Simulation summary

## Au1 Ga1, film with its surfaces parallel to the (10-10) planes, approx. thickness 10 Å, In instead of the outermost Ga
LDA results
work function Φ: 4.36 eV

## cubic Au1 Mg1 Sb1(1 1 0) surface in F-43m, d_slab = 13.7 Å
PBEsol results
work function Φ: 4.06 eV

## cubic Ca1 Ga1 In1 La1(1 1 0) surface in F-43m, d_slab = 8.0 Å
r2SCAN results
remark: doubtful: the cell's symmetry or starting geometry may have kept it from a lower structure
work function Φ: 3.46 eV

## orthorhombic Ag2 Cu7(1 1 0) surface in Immm, d_slab = 8.4 Å
GAM results
work function Φ: 4.38 eV

## monoclinic In5 Se1(0 1 0) surface in Cm, d_slab = 7.7 Å
PBEsol results
remark: doubtful: the cells may differ in a second way, such as a distortion that only some of them made, so their differences needn't come from the stated change
work function Φ: 4.10 eV

## tetragonal Mo2 Ta1(1 1 0) surface in P4/mmm, d_slab = 6.7 Å
vdW-DF3-opt1 results
work function Φ: 4.83 eV

## tetragonal Ag1 In4 La5(1 1 0) surface in P4/mmm, d_slab = 5.2 Å
BEEF-vdW results
work function Φ: 2.97 eV

## MnS2 (manganese disulfide), Fe at the Mn position in a sheet, dopant: Fe, 14.3%
LDA results
work function Φ: 5.75 eV

## monoclinic In3 Ni7(1 0 0) surface in C2/m, d_slab = 19.5 Å
HSE06 results
work function Φ: 4.17 eV

## rhombohedral Au6 Ga1 Zn8(10-11) surface in R-3, d_slab = 11.9 Å
r2SCAN results
remark: doubtful: the cells may differ in a second way, such as a distortion that only some of them made, so their differences needn't come from the stated change
work function Φ: 4.59 eV

## tetragonal Au1 Hf1 Ta1(1 0 0) surface in P4/nmm, d_slab = 10.3 Å
r2SCAN results
work function Φ: 3.87 eV

## tetragonal MnAl (manganese aluminum) in I4_1/amd, (1 0 1) face, d_slab = 9.9 Å
AM05 results
work function Φ: 3.49 eV

## tetragonal Ag1 Rh2 Sc3(1 1 0) surface in P4/mmm, d_slab = 4.5 Å
BEEF-vdW results
work function Φ: 3.68 eV

## rhombohedral Ga4 La1 Ni1 Rh2(10-10) surface in R-3m, d_slab = 3.6 Å
r2SCAN results
work function Φ: 3.91 eV

## Mg3Hf2 in R-3m, (11-20) surface, 7.9 Å film
r2SCAN results
work function Φ: 3.45 eV

## FeRhSe2 in P-4m2, sheet, 3 layers
r²SCAN+rVV10 results
work function Φ: 4.19 eV